DFT results

With r²SCAN+rVV10 shifted to the HSE06 gap, we obtain for KSmTe₂ (No. 166) an ordinary index n_o at 589 nm (E ⊥ c) of 2.92 and a refractive index for 589 nm light polarised parallel to the c-axis of 2.59.